DFT results

We ran PBEsol on a C–C defect pair (C<sub>N</sub>–C<sub>B</sub>) in h-boron nitride in #194 (at the measured lattice, charge +1, C2v symmetry) and found that its mean distance from C to 2 N neighbours (for the defect's C nearest to N) is 1.379 Å and its bond length C-C (at the defect) is 1.412 Å. We ran r2SCAN on a Ti–C defect pair (Ti<sub>Si</sub>–C<sub>Si</sub>) in β-trisilicon tetranitride (charge 0, Cs symmetry) and found that its mean distance from C to 2 N neighbours (for the defect's C) is 1.496 Å and its net spin moment is 0 μB.